[PBEsol] BaAlGeF (P4/nmm): volume = 21.5 Å³ per atom
[PBEsol] Cs4Cu3Ag (Pmm2, orthorhombic): volume = 37.4 Å³ per atom